{"compound": "Li2BiSeBr3", "space_group": "#156", "method": "r2SCAN+D4", "net moment [μB/atom]": 0.00}
{"compound": "HfNI", "space_group": "#59", "method": "r2SCAN+rVV10", "remark": "or more", "electron mass in the heaviest direction [mₑ]": 50}
{"compound": "RbSb3O4Cl2", "space_group": "Amm2", "method": "G₀W₀@r2SCAN (with r2SCAN's spin-orbit coupling added)", "theoretical least direct gap by G0W0 with spin-orbit coupling [eV]": 3.87, "theoretical excess of the least direct gap over the band gap by G0W0 with spin-orbit coupling [eV]": 0.23}
{"compound": "BaAg7O8", "space_group": "Pm-3", "method": "r²SCAN", "volume [Å³/atom]": 13.8}
{"compound": "Th3InN", "space_group": "#221", "method": "GGA-PBEsol", "resistivity at 300 K of a square wire 8 nm wide [μΩ cm]": 34.7}
{"compound": "Nb4CoBe", "space_group": "C2", "method": "r²SCAN", "volume [Å³/atom]": 15.1}
{"compound": "BaRe2O8", "space_group": "#119", "method": "r²SCAN", "electronic permittivity": 2.45, "lowest optical vibration at Γ [cm⁻¹]": -33, "highest vibration at Γ, with the longitudinal shift [cm⁻¹]": 1026}
{"compound": "PaH2", "space_group": "#225", "method": "GGA-PBEsol", "theoretical band gap [eV]": 0.00}